r2SCAN meta-GGA gives YNi5Ga7 [Imm2] an unscreened Drude plasma energy of 2.79 eV, a lowest of the three principal unscreened plasma energies of 2.16 eV, a first (lowest) plasmon energy of 15.51 eV, a total solar absorptance of an opaque surface of 42 %, a visible light transmittance of a 10 nm film of 28 % and a spectral width of the indefinite-permittivity range of 0.00 eV.